Computed values

[r2SCAN meta-GGA] YRhCuGe2 in I-4m2: bulk modulus = 126 GPa
[r2SCAN meta-GGA] Nb2MoAl in P4/mmm, tetragonal: bulk modulus = 182 GPa
[r2SCAN meta-GGA] SrZnIn2 in Cmcm, orthorhombic: bulk modulus = 44 GPa
[r²SCAN+U] NiPdAu2O4 in C2/m: bulk modulus = 164 GPa
[r2SCAN meta-GGA] YSc(BO3)2 in R-3, rhombohedral: bulk modulus = 161 GPa
[r²SCAN+rVV10] SnGe2Se6 in C2/c, monoclinic: bulk modulus = 23 GPa
[r2SCAN meta-GGA] BeGeAsP in I212121, orthorhombic: bulk modulus = 84 GPa
[r2SCAN meta-GGA] Ir3Si4 in Pnma, orthorhombic: bulk modulus = 217 GPa
[r²SCAN+U] Mn7CrO16 in P2/m, monoclinic: bulk modulus = 112 GPa
[r2SCAN meta-GGA] La2PtAgZn in P21/m, monoclinic: bulk modulus = 54 GPa
[r2SCAN meta-GGA] FeNiCu2 in P4mm, tetragonal: bulk modulus = 174 GPa
[r²SCAN+U] NaCo2Mo2O10H3 in C2/m: bulk modulus = 64 GPa
[r2SCAN meta-GGA] Sc2TiNi3 in Immm, orthorhombic: bulk modulus = 123 GPa
[r²SCAN+rVV10] C6H4N3NaO3S in P21/c, monoclinic: bulk modulus = 13 GPa
[r2SCAN meta-GGA] Nb2VW8 in C2/m, monoclinic: bulk modulus = 279 GPa
[r2SCAN meta-GGA] ScIrTe in F-43m, cubic: bulk modulus = 133 GPa